- CuV3P4O16 (Pm): PBE+U heat of formation -2.50 eV/atom
- gallium(III) antimonide (GaSb) (I-4m2): DFT-PBEsol V/N 22.8 Å³/atom
- Bi2PrO4I (P4/mmm), at a pressure of 16 GPa: DFT-HSE06 largest local spin magnetic moment μ_spin 1.899 μB
- HfZrN2 (hafnium zirconium nitride) (P-6m2): PET-OMat-S (machine-learned potential) single-crystal elastic constant C44 79.35 GPa, νH 0.270, isotropic aggregate VP 6.259 km s⁻¹, speed of sound (shear waves, polycrystal) 3.515 km s⁻¹, θD^el 505.7 K